Compound, Symmetry, System, Theory, Result
cubic Y₄O, #221, -, DFT-HSE06, "near-Fermi-level density of states (DOS, window half-width ≈ 0.4 eV) 1.047 states/eV per atom"
InGa7Te2Se6, P1, "S substituting for Te (next to 1 Ga and 2 In), 1 in 4", PET-OMAD-S+D3(BJ) (machine-learned potential), ΔE_sub -1.12 eV